First-principles data

compound	symmetry	case	functional	remark	net moment [μB/atom]	measured
TiNbO4	I-4m2	under biaxial strain of +1.2% in the (001) plane	DFT-PBEsol	-	0.08	-
Li2Mn3GaO8	R-3m	under 8 GPa	DFT-PBEsol	-	0.57	-
VMnFe4	P-6m2	under biaxial strain of +1.5% in the (0001) plane	rev-vdW-DF2	doubtful	1.12	-
Rb4CoNi3F12	R-3m	-	DFT (r2SCAN)	-	0.15	-
Mn3SSe2	C2/m	under biaxial strain of +4.5% in the (010) plane	DFT (LDA)	-	0.00	-
CdVN2	R-3m	on the lattice of MnVN2	DFT-PBEsol	-	0.24	-
GdSb	I4/mmm	-	DFT-PBEsol	-	0.00	-
fcc Ni	-	-	PBE+SOC	-	0.65	saturation moment per atom 0.6 μB (bulk)
HfTiV2O8	Cmm2	+2% biaxial strain in the (010) plane	DFT-PBEsol	-	0.17	-
Rb2NiAs2O7	P21212	-	DFT (r2SCAN)	-	0.17	-
ordered Fe2As0.5P0.5	P4mm	-	PW91	-	0.00	-
FeNiCl4	C2/m	-1.6% strain applied along the [010] axis	rev-vdW-DF2	-	1.00	-
NaLi2CuMoSe4	P-42m	-	DFT-PBE	not the ground state	0.22	-
Pr2S2Te	I4/mmm	under 2 GPa	DFT-PBEsol	-	0.80	-
MnPtGa2	Fm-3m	on the lattice of MnCoGa2	rSCAN	-	0.60	-
CoNi2TeO6	R3	under biaxial strain of +3% in the (0001) plane, other dimensions fixed	DFT-PBE	-	0.30	-